## Bi₃SbS₆ in R3m
PET-MAD-S 1.6+D3(BJ) (machine-learned potential) results
remark: without LO-TO splitting
top zone-centre optical mode: 279 1/cm

## Hf5ZrN6 in P2/m
PET-MAD-S 1.6 (machine-learned potential) results
formation energy per atom: -1.92 eV atom⁻¹

## InSn in Pm3̄m
PBE results
remark: without LO-TO splitting
top zone-centre optical mode: 80 1/cm

## Lu₂CoZn₄Pb₄ in Pmm2
SevenNet-l3i5 (machine-learned potential) results
shear modulus (VRH average): 17.43 GPa
E_Hill: 47.67 GPa

## Al₄NPAs₂ in Cm, +3% biaxial strain in the (001) plane, other dimensions held
r2SCAN results
mean nearest-neighbour distance: 2.199 Å
shortest center-to-vertex distance in the P coordination polyhedron: 2.340 Å
maximum first-shell P–neighbour separation r_max: 2.469 Å

## In₅N₄As in R3m
PET-MAD-S 1.6 (machine-learned potential) results
lowest optical-branch frequency at the BZ center (negative for an imaginary mode): 36.96 1/cm

## BaCaF₄ in R3̄m, -0.75% biaxial strain in the (11-20) plane
PBEsol results
remark: doubtful
direction-averaged hole mass mh (harmonic mean): 3.394 mₑ

## PbSnSSe in C2
SCAN results
remark: doubtful: it includes the strain energy of another functional's geometry
energy per atom referenced to the P2/m atomic arrangement: -7.342 meV/atom